Calculated properties

HSE06 predicts that an aluminum monovacancy neighboring a carbon-on-aluminum substitution (V$_{\mathrm{Al}}$–C$_{\mathrm{Al}}$) in α-Al$_{2}$O$_{3}$ (No. 167) (charge -1, spin 1/2, about C1 symmetry, nucleus: Al with 6 O at 1.80 to 2.05 Å, 1.94 Å from the atom with the most spin) has a ²⁷Al quadrupolar coupling constant of 6.08 MHz, an asymmetry parameter η of 0.26, a ∫(ρ↑ − ρ↓) dV over the atom's Voronoi cell of -0.007 electrons, an integrated s spin density inside the atomic PAW sphere of -0.002 electrons, an integrated p spin density inside the atomic PAW sphere of -0.004 electrons and an integrated d spin density inside the atomic PAW sphere of -0.001 electrons.
HSE06 predicts that a hydrogen interstitial (H$_{\mathrm{i}}$) in wurtzite AlN (No. 186) (charge 0, spin 1/2, about C3v symmetry, nucleus: Al with 4 N at 1.89 to 1.92 Å and 1 H at 1.97 Å, 1.97 Å from the atom with the most spin, mean of 3 alike) (remark: this charge is never the stable one) has a ²⁷Al quadrupolar coupling constant of 2.59 MHz, an asymmetry parameter η of 0.15, a ∫(ρ↑ − ρ↓) dV over the atom's Voronoi cell of 0.004 electrons, an integrated s spin density inside the atomic PAW sphere of -0.001 electrons, an integrated p spin density inside the atomic PAW sphere of -0.003 electrons and an integrated d spin density inside the atomic PAW sphere of 0.007 electrons.